First-principles data

Formula; Space group; System; Method; Remark; Result
CdF2 (bulk); Fm-3m; etch reaction CdF2(s) + 2 C2H6(g) → Cd(C2H5)2(g) + 2 HF(g); ωB97M-V//r2SCAN+rVV10; only r2SCAN+rVV10 has a lab check's verdict; overall reaction energy per atom removed 4.84 eV
ordered Hf0.5Zr0.5O2; Pc, No. 7; Ta on the Hf site, net spin moment: 1 μB for charge -2, 0 μB for charge -3; HSE; one charge is never the lowest (negative U); "mass-weighted displacement ΔQ between the charge states (-2/-3) 8.42 amu^½ Å; largest displacement of an atom between the charge states (-2/-3) 0.51 Å"